First-principles data

Task: estimate the DD-RSH-CAM result for the point defect Zn_{Si} in 3C-CSi.
Answer: closest zinc–carbon distance, charge state +1 2.07 Å, zinc displacement from the lattice site in the +1 charge state 0.01 Å, closest zinc–carbon distance, charge state 0 1.99 Å, zinc displacement from the lattice site in the 0 charge state 0.06 Å, closest zinc–carbon distance, charge state -1 2.02 Å and zinc displacement from the lattice site in the -1 charge state 0.09 Å